Computed values

Q: What does WC give for PdNi<sub>3</sub> (space group Cmmm, no. 65)?
A: The computed band gap is 0.00 eV.